Simulation summary

La₄Mg₃Y (P4/mmm) | PBEsol | elastic constant C33 44.13 GPa | elastic constant C44 34.70 GPa | Poisson's ratio (Hill average) 0.262 | longitudinal speed of sound in a polycrystal 3.596 km/s | transverse speed of sound in a polycrystal 2.043 km/s | elastic Debye temperature 215.8 K
Nb5Ru (P4/mmm) | PBEsol | elastic constant C33 327.3 GPa | elastic constant C44 50.44 GPa | Poisson's ratio (Hill average) 0.374 | longitudinal speed of sound in a polycrystal 5.513 km/s | transverse speed of sound in a polycrystal 2.470 km/s | elastic Debye temperature 324.1 K
ZrTi3Mn2 (P4/mmm) | PBEsol | elastic constant C33 196.1 GPa | elastic constant C44 25.62 GPa | Poisson's ratio (Hill average) 0.368
AuBiIn (P6₃mc) | PBEsol | elastic constant C33 72.78 GPa | elastic constant C44 8.98 GPa | Poisson's ratio (Hill average) 0.448 | longitudinal speed of sound in a polycrystal 2.588 km/s | transverse speed of sound in a polycrystal 0.792 km/s | elastic Debye temperature 90.74 K
AgCu₂Ni (R3m) | PBEsol | elastic constant C33 262.8 GPa | elastic constant C44 42.26 GPa | Poisson's ratio (Hill average) 0.356 | longitudinal speed of sound in a polycrystal 4.879 km/s | transverse speed of sound in a polycrystal 2.305 km/s | elastic Debye temperature 332.5 K
MgBeSn2P4 (I-4) | r2SCAN | elastic constant C33 113.8 GPa | elastic constant C44 51.38 GPa | Poisson's ratio (Hill average) 0.264 | longitudinal speed of sound in a polycrystal 5.798 km/s | transverse speed of sound in a polycrystal 3.284 km/s | elastic Debye temperature 386.3 K
Ag₂AuGaLa₄ (R3̄m) | PBEsol | elastic constant C33 97.26 GPa | elastic constant C44 15.25 GPa | Poisson's ratio (Hill average) 0.380 | longitudinal speed of sound in a polycrystal 3.186 km/s | transverse speed of sound in a polycrystal 1.400 km/s | elastic Debye temperature 158.8 K
C₅MoTi₄ (R3̄m) | PBEsol | elastic constant C33 530.7 GPa | elastic constant C44 213.2 GPa | Poisson's ratio (Hill average) 0.212
Ga₂RuY₆ (P6̄2m) | PBEsol | elastic constant C33 85.11 GPa | elastic constant C44 31.23 GPa | Poisson's ratio (Hill average) 0.349 | longitudinal speed of sound in a polycrystal 4.014 km/s | transverse speed of sound in a polycrystal 1.931 km/s | elastic Debye temperature 222.1 K
Ti4C2PSe (P-6m2) | PBEsol | elastic constant C33 360.0 GPa | elastic constant C44 173.7 GPa | Poisson's ratio (Hill average) 0.214 | longitudinal speed of sound in a polycrystal 8.284 km/s | transverse speed of sound in a polycrystal 4.995 km/s | elastic Debye temperature 706.0 K
Mg₂ZnZr₂ (I4/mmm) | r2SCAN | elastic constant C33 88.47 GPa | elastic constant C44 57.19 GPa | Poisson's ratio (Hill average) 0.286 | longitudinal speed of sound in a polycrystal 4.956 km/s | transverse speed of sound in a polycrystal 2.712 km/s | elastic Debye temperature 328.4 K
Ru4Cu3Al7 (P4/mmm) | HSE06 | elastic constant C33 286.0 GPa | elastic constant C44 107.2 GPa | Poisson's ratio (Hill average) 0.249
La2Pd2SiAs (P-6m2) | PBEsol | elastic constant C33 113.7 GPa | elastic constant C44 38.85 GPa | Poisson's ratio (Hill average) 0.340 | longitudinal speed of sound in a polycrystal 4.446 km/s | transverse speed of sound in a polycrystal 2.192 km/s | elastic Debye temperature 262.4 K
Mg₂Sc₃Zr (P4/mmm) | HSE06 | elastic constant C33 72.67 GPa | elastic constant C44 62.73 GPa | Poisson's ratio (Hill average) 0.225 | longitudinal speed of sound in a polycrystal 5.833 km/s | transverse speed of sound in a polycrystal 3.473 km/s | elastic Debye temperature 398.2 K
ordered Hf₀.₈Zr₀.₂Co (P4/mmm) | PBEsol | elastic constant C33 207.8 GPa | elastic constant C44 48.73 GPa | Poisson's ratio (Hill average) 0.370 | longitudinal speed of sound in a polycrystal 4.175 km/s | transverse speed of sound in a polycrystal 1.897 km/s | elastic Debye temperature 256.9 K
IrLa₆Sn₂ (P6̄2m) | PBEsol | elastic constant C33 69.56 GPa | elastic constant C44 25.31 GPa | Poisson's ratio (Hill average) 0.343 | longitudinal speed of sound in a polycrystal 3.193 km/s | transverse speed of sound in a polycrystal 1.562 km/s | elastic Debye temperature 168.4 K
Ca2Ir2GaSi (P4mm) | PBEsol | elastic constant C33 89.78 GPa | elastic constant C44 38.15 GPa | Poisson's ratio (Hill average) 0.228 | longitudinal speed of sound in a polycrystal 4.308 km/s | transverse speed of sound in a polycrystal 2.557 km/s | elastic Debye temperature 310.9 K
Cr₃Nb₂Si (P6₃/mmc) | PBEsol | elastic constant C33 431.0 GPa | elastic constant C44 122.9 GPa | Poisson's ratio (Hill average) 0.281
Hf3Pt2NiAl3 (P-62m) | HSE06 | elastic constant C33 240.9 GPa | elastic constant C44 117.2 GPa | Poisson's ratio (Hill average) 0.268 | longitudinal speed of sound in a polycrystal 4.997 km/s | transverse speed of sound in a polycrystal 2.815 km/s | elastic Debye temperature 364.1 K
CHfNbSn (P3̄m1) | PBEsol | elastic constant C33 276.4 GPa | elastic constant C44 113.2 GPa | Poisson's ratio (Hill average) 0.255 | longitudinal speed of sound in a polycrystal 5.302 km/s | transverse speed of sound in a polycrystal 3.039 km/s | elastic Debye temperature 397.0 K
GaAl3PSb3 (R3m) | PBEsol | elastic constant C33 115.8 GPa | elastic constant C44 27.27 GPa | Poisson's ratio (Hill average) 0.277 | Vickers hardness (empirical estimate) 4.527 GPa | longitudinal speed of sound in a polycrystal 4.794 km/s | transverse speed of sound in a polycrystal 2.664 km/s
Al₄Ge₂NiY (R3̄m) | PBEsol | elastic constant C33 164.9 GPa | elastic constant C44 61.43 GPa | Poisson's ratio (Hill average) 0.237 | longitudinal speed of sound in a polycrystal 6.135 km/s | transverse speed of sound in a polycrystal 3.602 km/s | elastic Debye temperature 452.0 K
Ir₂NiSc₃ (P4/mmm) | PBEsol | elastic constant C33 234.0 GPa | elastic constant C44 74.53 GPa | Poisson's ratio (Hill average) 0.306 | longitudinal speed of sound in a polycrystal 5.001 km/s | transverse speed of sound in a polycrystal 2.645 km/s | elastic Debye temperature 349.6 K
ordered InTe₀.₄Se₀.₄S₀.₂ (R3m) | PBEsol | elastic constant C33 58.98 GPa | elastic constant C44 19.56 GPa | Poisson's ratio (Hill average) 0.344 | longitudinal speed of sound in a polycrystal 3.309 km/s | transverse speed of sound in a polycrystal 1.613 km/s | elastic Debye temperature 182.5 K